Computed values

compound & space group & system & method & remark & frequency of the lowest phonon-scattering resonance, sharp or broad, determined from scattering phase shifts [THz] \\
\hline
wurtzite AlN & P63mc & As on N's site, neutral & HSE06 (partly with r²SCAN force constants) + T-matrix & not checked against measurements & 4.0 \\
rutile SnO$_2$ & No. 136 & point defect Mg$_{\mathrm{i}}$, q = +2 & r²SCAN + T-matrix & not checked against measurements; the defect's scattering is probably a little low; a charged defect's resonance can depend on the cell's size & 3.0 \\
monoclinic Ga$_2$O$_3$ & - & point defect Y$_{\mathrm{Ga}}$, octahedral Ga site, neutral charge state & PBEsol (partly with r²SCAN force constants) + T-matrix & not checked against measurements & 2.4 \\
3C-SiC & No. 216 & point defect Al$_{\mathrm{C}}$, defect charge +1, spin magnetic moment 2 μ$_B$ & r²SCAN + T-matrix & not checked against measurements; the defect's scattering is probably a little low; a charged defect's resonance can depend on the cell's size; leaves out scattering by the defect's spin or reorientation; rough, as its electronic state depends on the k-points & 4.9 \\
α-Al$_2$O$_3$ & No. 167 & point defect Gd$_{\mathrm{Al}}$, zero net charge & r²SCAN + T-matrix & not checked against measurements & 2.9 \\
zincblende Ge$_{0.5}$Si$_{0.5}$ & - & point defect W$_{\mathrm{Si}}$, ordered model, q = -1, S = 1/2 & HSE06 (partly with r²SCAN force constants) + T-matrix & not checked against measurements; leaves out scattering by the defect's spin or reorientation; from a small supercell, whose images affect the defect strongly; the real, disordered material conducts heat much less well; the force constants are rough & 2.1 \\
cubic MgO & No. 225 & point defect B$_{\mathrm{Mg}}$, q = -1, with off-site relaxation of the boron atom & r²SCAN + T-matrix & not checked against measurements; the defect's scattering is probably a little low; a charged defect's resonance can depend on the cell's size & 4.8 \\
beta-Si$_3$N$_4$ & - & point defect Mg$_{\mathrm{Si}}$, q = -2 & PBEsol (partly with r²SCAN force constants) + T-matrix & not checked against measurements; the defect's scattering is probably a little low; a charged defect's resonance can depend on the cell's size; this method makes the pure crystal's conductivity far too high & 6.0 \\
ZnInGaO4 & R3m & interstitial B, ordered model, charge +3 & r²SCAN + T-matrix & not checked against measurements; the defect's scattering is probably a little low; a charged defect's resonance can depend on the cell's size; the real, disordered material conducts heat much less well & 2.0 \\
zincblende InAs & No. 216 & vanadium dopant on an In site, neutral charge state, spin magnetic moment 2 μ$_B$ & PBEsol (partly with r²SCAN force constants) + T-matrix & not checked against measurements; leaves out scattering by the defect's spin or reorientation; the host's gap nearly or wholly closes in this functional & 1.8 \\
Si-I & - & point defect O$_{\mathrm{Si}}$, uncharged defect, oxygen relaxed away from the ideal site, effectively an interstitial with an adjacent vacancy & PBEsol (partly with r²SCAN force constants) + T-matrix & not checked against measurements; from a small supercell, whose images affect the defect strongly & 1.8 \\
hexagonal GaN & - & point defect Cd$_{\mathrm{Ga}}$, q = -1 & r²SCAN + T-matrix & not checked against measurements; the defect's scattering is probably a little low; a charged defect's resonance can depend on the cell's size & 3.2 \\
cubic BN & No. 216 & point defect P$_{\mathrm{i}}$, q = +3 & r²SCAN + T-matrix & not checked against measurements; the defect's scattering is probably a little low; a charged defect's resonance can depend on the cell's size & 8.7 \\
sphalerite ZnTe & - & point defect Al$_{\mathrm{Zn}}$, q = +1 & PBEsol (partly with r²SCAN force constants) + T-matrix & not checked against measurements; the defect's scattering is probably a little low; a charged defect's resonance can depend on the cell's size & 2.3 \\
C & Fd-3m & Se on C's site, neutral & r²SCAN + T-matrix & not checked against measurements & 6.9 \\
m-ZrO$_2$ & - & point defect B$_{\mathrm{Zr}}$, -1 charge state, B relaxes to an interstitial-like position next to the vacated site & HSE06 (partly with r²SCAN force constants) + T-matrix & not checked against measurements; the defect's scattering is probably a little low; a charged defect's resonance can depend on the cell's size; the host's anharmonic force constants fit less well than usual & 5.9 \\
diamond-cubic Ge & - & point defect C$_{\mathrm{Ge}}$, zero net charge & PBEsol (partly with r²SCAN force constants) + T-matrix & not checked against measurements; the host's gap nearly or wholly closes in this functional; sensitive to a small gap between the defect's levels & 3.5 \\
wurtzite BeO & - & point defect Zn$_{\mathrm{Be}}$, zero net charge & PBEsol (partly with r²SCAN force constants) + T-matrix & not checked against measurements & 4.7 \\
zincblende GaAs & - & point defect B$_{\mathrm{As}}$, q = -2 & PBEsol (partly with r²SCAN force constants) + T-matrix & not checked against measurements; the defect's scattering is probably a little low; a charged defect's resonance can depend on the cell's size & 3.3 \\